β-Si3N4(0001) with 6.0 NH2 and 6.0 NH per nm², band of the torsion of NH2 bonded to Hf (2 modes per cell) at the reacting site after the step N-H* + N-Hf(NH2)3* → (N)2Hf(NH2)2* + NH3 (earlier: HfCl4 binds at N-H and loses Cl as HCl, then NH3 replaces the grafted group's Cl with NH2, releasing HCl (three times)), 1.5 nm² cell by rev-vdW-DF2 (remark: such values missed their lab check in r2SCAN+rVV10; the product may have lower forms; less sure, as it couples to atoms that were held) => intensity-weighted mean harmonic frequency 410 cm^-1
Ru(0001) (clean), band of the rock of CH3 bonded to N (mixed with the antisymmetric N-C stretch of CH3 bonded to N; the 3rd highest in wavenumber of 4 such; one mode per cell) at the reacting site after the step Ta(NMe2)5 → Ta(NMe2)4* + NMe2*, 1.0 nm² cell by GGA-PBEsol (remark: such values missed their lab check in r2SCAN+rVV10; another conformer than in r2SCAN+rVV10; the product may have lower forms) => vibrational frequency in the harmonic approximation 1009 cm^-1
bare Ir(111), band of the Mo-Cl stretch of Cl bonded to Ir and Mo (one mode per cell) at the reacting site after the step MoO2Cl2 → MoOCl2* + O*, 1.0 nm² cell by GGA-PBEsol (remark: such values missed their lab check in r2SCAN+rVV10; the product may have lower forms) => vibrational frequency in the harmonic approximation 352 cm^-1
bare p(2x2) Si(100) slab with buckled Si–Si dimers, band of the N-C stretch of CH2 bonded to C and N (mixed with the C-C stretch of CH3 bonded to C; the lower in wavenumber of 2 such; 2 modes per cell) at the reacting site after the step Hf(NEtMe)4 → Hf(NEtMe)3* + NEtMe*, 1.2 nm² cell by r2SCAN+rVV10 (remark: the product may have lower forms) => intensity-weighted mean harmonic frequency 856 cm^-1, harmonic wavenumber ν̃ of the deuterated analogue (D instead of H) 728 cm^-1
amorphous SiO2 with 4.1 OH per nm², band of the bend of OH bonded to Si (mixed with the antisymmetric Si-O stretch of OH bonded to Si; the 3rd highest in wavenumber of 3 such; one mode per cell) at the reacting site after the step (O)2Hf(NEtMe)2* + H2O → (O)2Hf(NEtMe)(OH)* + HNEtMe (earlier: Hf(NEtMe)4 binds at O-H and loses NEtMe as HNEtMe, then the grafted group loses NEtMe as HNEtMe to another O-H), 1.5 nm² cell by r2SCAN+rVV10 (remark: such values missed their lab check in r2SCAN+rVV10; one small patch, and a learned potential made the glass; the product may have lower forms) => vibrational frequency in the harmonic approximation 833 cm^-1, harmonic wavenumber ν̃ of the deuterated analogue (D instead of H) 615 cm^-1
wurtzite GaN (P63mc), Mn on Ga's site next to P on N's site, charge 0, C3v symmetry, local vibrational mode: the 2nd highest of 2, 2-fold degenerate, in a phonon gap by RPBE at r2SCAN's lattice (remark: its lab check passed, but had no case like this) => vibrational frequency in the harmonic approximation 435 cm^-1
hydroxylated α-Al2O3(0001) with a bridging OH density of 15.3 nm⁻², band of the symmetric C-H stretch of CH3 bonded to Si (3 modes per cell) at the reacting site before the step O-SiMe3* + TiCl4 → O-TiCl3* + SiMe3Cl (earlier: SiMe3(NMe2) binds at O-H and loses NMe2 as HNMe2), 1.4 nm² cell by r2SCAN+rVV10 (remark: such values missed their lab check in r2SCAN+rVV10) => intensity-weighted mean harmonic frequency 2998 cm^-1, ν_anh (Morse estimate) 2870 cm^-1, harmonic wavenumber ν̃ of the deuterated analogue (D instead of H) 2154 cm^-1
bixbyite yttrium sesquioxide, Si_Y-H_i complex, charge +2, C1 symmetry, local vibrational mode: the 3rd highest of 7, a bend or wag of H across its bond to O by HSE06 at r2SCAN's lattice => vibrational frequency in the harmonic approximation 939 cm^-1
4H-carborundum, B_Si-O_C complex, 4H polytype, charge +1, Cs symmetry, local vibrational mode: the highest of 2, mostly of atoms other than the defect's B and O, in a phonon gap by HSE06 at r2SCAN's lattice (remark: its lab check passed, but had no case like this) => vibrational frequency in the harmonic approximation 705 cm^-1
zinc-blende Si0.5Ge0.5, Sn_Ge-F_i complex, an ordered alloy, charge -1, C3v symmetry, local vibrational mode: the highest of 3, mainly a stretch of Si-F by r²SCAN (remark: may depend on the cell's size and k-points) => vibrational frequency in the harmonic approximation 442 cm^-1, harmonic LVM frequency ω with one ³⁰Si instead of ²⁸Si at a distance of 1.80 Å from the defect F atom 438 cm^-1
amorphous InGaZnO4 slab bearing 6.9 OH per square nanometer of surface, band of the bend of OH bonded to Ga and Mo (mixed with the Mo-Cl stretch of Cl bonded to Mo; the lower in wavenumber of 2 such; one mode per cell) at the reacting site after the step O-H* + MoO2Cl2 → O-MoO2Cl* + HCl, 1.2 nm² cell by rev-vdW-DF2 (remark: such values missed their lab check in r2SCAN+rVV10; one small patch, and a learned potential made the glass; the product may have lower forms; less sure, as it couples to atoms that were held) => vibrational frequency in the harmonic approximation 392 cm^-1
Mo(110) (clean), band of the in-plane vibration of H bonded to three Mo (mixed with the up-and-down vibration of H bonded to three Mo; the higher in wavenumber of 2 such; one mode per cell) at the reacting site after the step H2O → OH* + H* (H2O dissociates at a bond to H), 1.1 nm² cell by r2SCAN+rVV10 (remark: such values missed their lab check in r2SCAN+rVV10; the product may have lower forms) => vibrational frequency in the harmonic approximation 809 cm^-1, harmonic wavenumber ν̃ of the deuterated analogue (D instead of H) 573 cm^-1
Rh(111) (clean), band of the antisymmetric N-H stretch of NH2 bonded to two Rh (2 modes per cell) at the reacting site after the step N2H4 → NH2* + NH2* (N2H4 dissociates at its N-N bond), 1.0 nm² cell by r2SCAN+rVV10 (remark: such values missed their lab check in r2SCAN+rVV10; the product may have lower forms) => intensity-weighted mean harmonic frequency 3495 cm^-1, ν_anh (Morse estimate) 3326 cm^-1, harmonic wavenumber ν̃ of the deuterated analogue (D instead of H) 2577 cm^-1
zincblende ZnS(110) surface with one H2S adsorbed per surface Zn atom and 1/3 of the molecules dissociated to SH + H, band of the S-H stretch of hydrogen-bonded SH2 bonded to Zn (the lower in wavenumber of 2 such; one mode per cell), 1.2 nm² cell by GGA-PBEsol => vibrational frequency in the harmonic approximation 1871 cm^-1
c-boron nitride, B_i, charge -1, Cs but nearly C2v symmetry, local vibrational mode: the 2nd highest of 3, mostly of atoms other than the defect's B by r²SCAN => vibrational frequency in the harmonic approximation 1542 cm^-1, ω_harm (defect B: ¹¹B → ¹⁰B) 1543 cm^-1, harmonic LVM frequency for ¹⁵N instead of ¹⁴N at one nitrogen located 1.32 Å from the defect boron 1514 cm^-1
hydroxylated monoclinic HfO2(-111) with terminal and bridging OH densities of 2.3 and 2.3 nm⁻² respectively, band of the Hf-O stretch of OH bonded to two Hf (mixed with the antisymmetric W-F stretch of F bonded to Hf and W; antisymmetric Hf-O stretch of O bonded to three Hf and W; the lower in wavenumber of 2 such; one mode per cell) at the reacting site after the step O-H* + WF6 → O-WF5* + HF, 1.3 nm² cell by rev-vdW-DF2 (remark: such values missed their lab check in r2SCAN+rVV10; other bonds also changed, which the equation doesn't show; the product may have lower forms; less sure, as it couples to atoms that were held) => vibrational frequency in the harmonic approximation 428 cm^-1
diamond-cubic Ge (Fd-3m), Si on Ge's site next to interstitial O, at the measured lattice, charge 0, Cs symmetry, local vibrational mode: the 3rd highest of 4, mainly a stretch of Ge-Si by GGA-PBEsol => harmonic vibrational frequency (64-site supercell, single k-point) 404 cm^-1
ordered Hf0.5Zr0.5O2 (Pc), Mg_Hf-N_O complex, polar orthorhombic phase, Hf and Zr in alternate (001) planes, charge +3, at a 3-fold site of O, C1 symmetry, local vibrational mode: the highest of 3 by PBEsol at r2SCAN's lattice (remark: its lab check passed, but had no case like this) => vibrational frequency in the harmonic approximation 1273 cm^-1
Ta(110) (clean), band of the bend of CH bonded to two C and Ru (mixed with the C-C stretch of CH bonded to two C and Ru; the 4th highest in wavenumber of 6 such; 2 modes per cell) at the reacting site after the step RuCp2 → Ru(C5H5)* + C5H5*, 1.2 nm² cell by GGA-PBEsol (remark: such values missed their lab check in r2SCAN+rVV10; the product may have lower forms) => intensity-weighted mean harmonic frequency 989 cm^-1
wurtzite BeO (P63mc), B on Be's site next to B on Be's site, charge -1, C1 symmetry, local vibrational mode: the only one, shared by the defect's B and B by RPBE at r2SCAN's lattice (remark: its lab check passed, but had no case like this) => vibrational frequency in the harmonic approximation 1208 cm^-1
hexagonal lanthanum sesquioxide, Si_La-Y_La complex, charge +1, C1 but nearly Cs symmetry, local vibrational mode: the 3rd highest of 4, mainly a stretch of O-Si by HSE06 at r2SCAN's lattice (remark: its lab check passed, but had no case like this) => vibrational frequency in the harmonic approximation 823 cm^-1
AlN(10-10) surface with each top-layer Al capped by one NH2 and each top-layer N by one H, band of the bend of NH bonded to three Al (the highest in wavenumber of 3 such; one mode per cell) at the reacting site after the step N-H* + N-Hf(NH2)3* → (N)2Hf(NH2)2* + NH3 (earlier: HfCl4 binds at N-H and loses Cl as HCl, then NH3 replaces the grafted group's Cl with NH2, releasing HCl (three times)), 0.9 nm² cell by r2SCAN+rVV10 (remark: the product may have lower forms) => vibrational frequency in the harmonic approximation 1060 cm^-1, harmonic wavenumber ν̃ of the deuterated analogue (D instead of H) 813 cm^-1
MgO(111) surface carrying 13.1 bridging OH groups per nm², gain peak (mostly the symmetric C-H stretch of CH3 bonded to N) in the infrared difference spectrum (after less before, reacting groups only, field normal to the surface, 20 cm-1 line width) of the step O-H* + Hf(NMe2)4 → O-Hf(NMe2)3* + HNMe2, 0.9 nm² cell by r2SCAN+rVV10 (remark: such values missed their lab check in r2SCAN+rVV10; the product may have lower forms) => vibrational frequency in the harmonic approximation 2909 cm^-1
cubic gallium(III) antimonide, Be_Ga-Ga_Sb complex, charge -1, C3v symmetry, local vibrational mode: the 2nd highest of 2 found about its light atoms by PBEsol at r2SCAN's lattice => harmonic vibrational frequency (64-site supercell, single k-point) 235 cm^-1
hafnon (hafnium(IV) silicate), N_O-Si_Hf complex, charge 0, Cs symmetry, local vibrational mode: the 2nd highest of 3, mostly of atoms other than the defect's Si and N, in a phonon gap by RPBE at r2SCAN's lattice (remark: its lab check passed, but had no case like this; may depend on the cell's size and k-points) => vibrational frequency in the harmonic approximation 800 cm^-1
zinc-blende gallium monoarsenide, Si_As-Sn_Ga complex, charge 0, C3v symmetry, local vibrational mode: the highest of 2, 2-fold degenerate by RPBE at r2SCAN's lattice => harmonic vibrational frequency (64-site supercell, single k-point) 402 cm^-1